DFT results

Task: estimate the r2SCAN meta-GGA result for a Sr-for-Eu substitution in LaEuI4 in No. 15 (1/4 substitution).
Answer: energy of substitution -0.22 eV